DFT results

When ZrVTe<sub>4</sub> (C2/m) is calculated with r2SCAN+rVV10, the average QTAIM atomic volume of Zr is 14.7 Å3, the average QTAIM atomic volume of V is 12.0 Å3 and the average QTAIM atomic volume of Te is 36.0 Å3.

When α-KB<sub>3</sub>H<sub>8</sub> is calculated with r²SCAN, the average QTAIM atomic volume of K is 21.3 Å3, the average QTAIM atomic volume of B is 4.6 Å3 and the average QTAIM atomic volume of H is 10.3 Å3.

When CrAmOS<sub>2</sub> (C2/m) is calculated with r²SCAN, the average QTAIM atomic volume of Cr is 9.4 Å3, the average QTAIM atomic volume of Am is 17.8 Å3, the average QTAIM atomic volume of O is 11.2 Å3 and the average QTAIM atomic volume of S is 22.1 Å3.

When Y<sub>3</sub>IrAg (Fmmm) is calculated with r²SCAN, the average QTAIM atomic volume of Y is 18.1 Å3, the average QTAIM atomic volume of Ir is 34.1 Å3 and the average QTAIM atomic volume of Ag is 34.1 Å3.